ordered W0.5Mo0.5Te2 in P-6m2, bismuth on the tellurium site (next to 3 W), Bi doping level: 6.25% / rev-vdW-DF2 / lattice constant a 3.528 Å / c-axis length 14.12 Å / average distance from the dopant site to its 3 nearest neighbors 2.885 Å / volumetric strain based on volume per atom -0.162 %